DFT results

At the SevenNet-0 (machine-learned potential) level, ZrSnSe4 (I-4) ((110) plane strained biaxially by +3%) shows a volume of 34.6 Å3/atom.
According to PBE+D4+U, CuTlO2 (P4/mmm) (at 12 GPa, started as P4mm) (remark: doubtful: it includes the strain energy of another functional's geometry) has a relative enthalpy ΔH vs. the P4/mmm polymorph of -1.13 meV/atom.
At the PBE level, Fe2PtPdNi8 (P2/m) ((001) plane strained biaxially by +3%) shows a density of states N(E) averaged over approximately EF ± 0.4 eV of 1.127 states/eV per atom, a near-EF spin polarization of -60.36 %, a largest local magnetic moment (spin contribution) of 2.996 μB, an energy difference ΔE with respect to the unstrained lattice of 20.49 meV/atom and a ⟨σ∥⟩ (tension positive) of 9.139 GPa.
According to r2SCAN+D3(BJ), K6ZnS4 (P63mc) has an electron effective mass m* of 0.40 m_e.